First-principles data

[PBE0-1/3] CdHg3MgTe5 (R3m), at 1.5 GPa: calculated minimum direct band gap = 1.696 eV
[MACE-MPA-0 (machine-learned potential)] Pd2ZrSi3 (I4/mmm, No. 139): volume = 16 Å³ per atom
[r2SCAN] SnHf3Cd4O12 (P-1, No. 2): volume = 12 Å³ per atom
[EAM (force field)] Cu7Ni5 (P3m1, No. 156), 1.5 GPa: volume = 11 Å³ per atom
[rev-vdW-DF2] SO3 (P-42_1c, No. 114), 2 GPa: electron effective mass m* = 0.76 m_0
[MACE-MPA-0 (machine-learned potential)] Pb5S2SeTe2 (I4mm), +3% biaxial strain in the (110) plane: volume = 33 Å³ per atom
[SCAN+rVV10] GaZn2LiS4 (I-42m, No. 121), -1.6% isotropic strain within the (100) plane: calculated minimum direct band gap = 3.015 eV
[HSE06] C6H14F2N2O10Sn2 (P-1, No. 2), 3 GPa: calculated minimum direct band gap = 3.649 eV, mh* (harmonic average over directions) = 1.945 m_0